Simulation summary

Q: What does SevenNet-0 (machine-learned potential) give for Ta₃AsP₂ (Imm2)?
A: The ΔH_f is -0.75 eV per atom.